Within PET-OMat-S (machine-learned potential), InB₄N₅ (space group Imm2) (at a pressure of 1.5 GPa) is found to have a volume per atom of 7.4 Å³/atom.

intermetallic HfTaNbRu₃ (space group P4mm) was studied in GGA-PBEsol, where its volume per atom equals 15.8 Å³/atom.